Computed values

one excess H2O in molecular or dissociated (2 OH) form in a-InGaZnO (In/Ga/Zn = 5/1/6), at a site beside a void where it rests at charge 0 as a whole molecule, with O bonded to Zn at 2.05 Å, Zn at 2.29 Å, Fermi level at the conduction band minimum, against water vapour / HSE06 (remark: a learned potential made the glass; not checked against measurements, and a related check on crystals missed; without dispersion; one site in one model) / charged-state formation energy (q = 0) -1.07 eV
the gas-phase dissociation PGMEA⁻ (in loosely held pieces) → CH3OCH2CH(O)CH3⁻ + CH3CO, parent molecule: 1-methoxy-2-propyl acetate / ωB97M-V//ωB97X-D3(BJ) (remark: not checked against measurements; the ion is at best metastable) / D(0 K) 2.12 eV
AgAuCd$_2$ (space group Fm-3m), after r2SCAN structural relaxation / PBEsol + Boltzmann transport with a constant relaxation time (remark: the same calculation in r2SCAN missed its lab check on Hall coefficients for a constant mean free path; the lattice has imaginary phonons at 295 K in one or more functionals) / ordinary low-field Hall coefficient R$_H$ at 295 K (negative for electrons) 0.317 ×10⁻¹⁰ m³/C
a-C:H with 36 at.% H (modeled as C$_{96}$H$_{54}$), one CH4 molecule / PBE0-D3(BJ) on r2SCAN+rVV10 geometries (remark: not checked against measurements; the glass is a bond-switching model; in some cells a lower path may be missing) / permeation energy barrier ΔE$_{perm}$ (top of the easiest pathway through the glass, with the free gas as zero), median value for 5 cells 2.33 eV / median diffusion activation energy E$_D$ (5 cells, maximum along the most favourable pathway through the glass, measured from the most stable site) 2.41 eV
Zr$_4$Al$_3$ (space group P6/mmm), $\mathrm{C_{i}}$ defect / PBEsol (remark: not checked against measurements) / defect formation energy relative to the lowest-energy C site at the Zr-rich limit where a native defect becomes spontaneous 0.00 eV / defect formation energy relative to the lowest-energy C site at the Al-rich limit where a native defect becomes spontaneous 0.00 eV / defect formation energy relative to the lowest-energy C site, with chemical potentials halfway between their extremes 0.00 eV
CaF2 (space group Fm-3m), H migration by the interstitial mechanism, path: the lowest for long-range travel, charge +1 / PBEsol (remark: not checked against measurements) / migration barrier 0.54 eV / migration volume (positive if pressure raises the barrier) 0.9 Å³ / biaxial strain sensitivity of the activation energy for migration, (001) plane, tension positive, signed minimum over orientations -16 meV/% / strain derivative of the migration barrier for biaxial strain in the (001) plane (tensile positive), maximum over orientations 10 meV/% / min. dE_m/dε over orientations (uniaxial stress ∥ [110], tensile ε > 0) -25 meV/% / upper limit over orientations of the slope of hopping barrier versus tensile strain, uniaxial loading along [110] 17 meV/%
the gas-phase dissociation Ni(OH)2 → Ni(OH) + OH / CCSD(T)//ωB97X-D3(BJ) (remark: not checked against measurements; spin-contaminated) / BDE at 0 K 4.22 eV
bilayer of WSSe (S-W-Se from the bottom) on MoSSe (Se-Mo-S from the bottom) in AbA BaB stacking, registry given bottom first, anions in caps, strained to a shared lattice constant a / LDA (remark: not checked against measurements) / E$_{VBM}$ − E$_{vac}$ (top side) -4.758 eV / conduction band edge with respect to the vacuum level above the slab -3.860 eV
splitting of Zn(C$_2$H$_5$)$_2$* into Zn(C$_2$H$_5$)* and C$_2$H$_5$* on the (110) face of molybdenum with preadsorbed fluorine at 10.7 × 10¹⁴ cm⁻², 1.12 nm² surface supercell / harmonic transition-state theory on optB88-vdW//rev-vdW-DF2 (remark: the same calculation in rev-vdW-DF2 missed its lab check on clean surfaces' barriers; the layer has a lower arrangement that the search missed; the layer rearranges into a higher form than its reference, and a lower one may exist; no saddle, as the path falls straight to the products; may be too fast, as any rise to the separated fragments isn't counted) / log10 of the reactive sticking probability at 300 °C, assuming no blocking by the layer 0.0
amorphous In-Ga-Zn oxide (In:Ga:Zn = 5:1:3), Zn atom (bonded to 4 O and 1 H; to 4 O without the defect; 1.87 Å from the defect) at interstitial H (charge -1; as H on metal; nearest metals In at 1.8 Å, Zn at 1.9 Å, In at 2.3 Å, Ga at 2.5 Å and Zn at 3.4 Å) / r2SCAN (remark: not checked against measurements; a learned potential made the glass; usually not the lowest form at this charge; without the cell's charged background, about 0.2 eV higher per unit of positive charge; with the core hole its sign may differ) / initial-state contribution to the Zn 1s binding energy shift from the average over Zn atoms in the defect-free film -0.08 eV / defect-induced initial-state shift in the Zn 1s binding energy of the same atom 0.00 eV
gaseous WH2Cl4, name: tetrachlorodihydridotungsten / PBE0-D3(BJ)//ωB97X-D3(BJ) (remark: not checked against measurements) / vertical IE 10.07 eV / adiabatic IE with rearrangement upon ionization 7.62 eV / vertical electron affinity 2.97 eV / adiabatic electron affinity 3.30 eV / vertical detachment energy (VDE) of the anion 3.61 eV
gaseous Fe(thd)3, thd: 2,2,6,6-tetramethyl-3,5-heptanedionato / ωB97M-V//PBE0-D3(BJ) (remark: a ground state's spin is unsure) / energy of the doublet relative to the sextet 32.6 kJ/mol / energy of the quartet relative to the sextet 65.2 kJ/mol
single selenium atom adsorbed on a suspended InSe monolayer / HSE06 (remark: the same atoms are lower as another defect; not checked against measurements) / binding energy of the free neutral atom to the sheet (positive if bound) 1.16 eV
pristine monoclinic HfO$_2$(-111), reaction Hf(OCH3)* + CH3OH(g) → Hf(OCH3)2* + H* (on O) at a top Hf atom (originally bonded to 6 O), surface unit cell of 1.31 nm² / ωB97M-V//r2SCAN+rVV10 (remark: not checked against measurements) / energy change on ligand uptake -1.73 eV
Sc–ligand bond breaking in Sc(CH$_3$C(CH$_2$)CH$_3$)Cl$_2$* to produce ScCl$_2$* + CH$_3$C(CH$_2$)CH$_3$* on the Al/Sc-terminated Al$_3$Sc(111) slab / optB88-vdW//rev-vdW-DF2 (remark: this method puts whole depositions too far uphill) / reaction energy E$_{rxn}$, non-interacting separate adsorbates 0.43 eV
polar orthorhombic (Pca21) Hf0.75Zr0.25O2 with Ba on 3.12% of the cation sites and compensating vacancies on 1.56% of the O sites, stress-free, one quasi-random Hf23Zr8BaO63 cell / r2SCAN+rVV10 (remark: not checked against measurements) / a 5.263 Å / b-axis lattice parameter 5.029 Å / c-axis length 5.080 Å